Calculated properties

With derived from the RPA on the spins' coupling (on r2SCAN+U's orbitals), we obtain for CrReOF5·4H2O (P21, monoclinic) (remark: too small to rank the orders) an energy gain of the best antiparallel spin arrangement over parallel alignment in the random phase approximation of 0.2 meV per magnetic atom.
Calculations on Mo2CaO4 (Fd-3m, cubic) with derived from the RPA on the spins' coupling (on r2SCAN+U's orbitals) yield an energy gain of the best antiparallel spin arrangement over parallel alignment in the random phase approximation of 139 meV per magnetic atom.
Calculations on MnBaF5 (P212121, orthorhombic) with derived from the RPA on the spins' coupling (on r2SCAN+U's orbitals) yield an energy gain of the best antiparallel spin arrangement over parallel alignment in the random phase approximation of 0.6 meV per magnetic atom.
With derived from the RPA on the spins' coupling (on r2SCAN+U's orbitals), we obtain for CrCoO4 (Cmcm, orthorhombic) an energy gain of the best antiparallel spin arrangement over parallel alignment in the random phase approximation of 5 meV per magnetic atom.
Calculations on MnSe2O5 (C2/c, monoclinic) with derived from the RPA on the spins' coupling (on r2SCAN+U's orbitals) (remark: too small to rank the orders) yield an energy gain of the best antiparallel spin arrangement over parallel alignment in the random phase approximation of 1.6 meV per magnetic atom.
Calculations on ZnMnS2 (P3m1) with derived from the RPA on the spins' coupling (on r2SCAN+U's orbitals) yield an energy gain of the best antiparallel spin arrangement over parallel alignment in the random phase approximation of 71 meV per magnetic atom.
With derived from the RPA on the spins' coupling (on r2SCAN+U's orbitals), we obtain for VY3O6 (R-3, rhombohedral) (remark: too small to rank the orders) an energy gain of the best antiparallel spin arrangement over parallel alignment in the random phase approximation of 0.2 meV per magnetic atom.
Calculations on KMo2P4O14 (P-1, triclinic) with derived from the RPA on the spins' coupling (on r2SCAN+U's orbitals) (remark: too small to rank the orders) yield an energy gain of the best antiparallel spin arrangement over parallel alignment in the random phase approximation of 1.8 meV per magnetic atom.